Simulation summary

Task: estimate the transition-state theory on rev-vdW-DF2//r2SCAN+rVV10 (no better than guessing on published processes) result for the initial uptake of bis(ethylbenzene)molybdenum with no inhibitor on clean Mo(110) compared with amorphous Ta2O5 with an OH density of 4.7 nm⁻² (precursor at 10 Pa) (remark: this method missed its lab check on sticking probabilities; first steps on ideal surfaces, not a film's selectivity; one patch of a glass that a learned potential made; the limits are for a further step that takes 1 s or no time; the slab has a lower form; this approach missed its lab check on selectivity; uptake on Mo(110) may be too high; uptake on Ta2O5 may be too low).
Answer: lower limit of log10 of the uptake rate on Mo(110) over that on Ta2O5 (150 °C) 7.4, lower limit of log10 of the uptake rate on Mo(110) over that on Ta2O5 (250 °C) 7.1, lower limit of log10 of the uptake rate on Mo(110) over that on Ta2O5 (350 °C) 6.9, upper limit of log10 of the uptake rate on Mo(110) over that on Ta2O5 (150 °C) 13.0, upper limit of log10 of the uptake rate on Mo(110) over that on Ta2O5 (250 °C) 14.2 and upper limit of log10 of the uptake rate on Mo(110) over that on Ta2O5 (350 °C) 15.0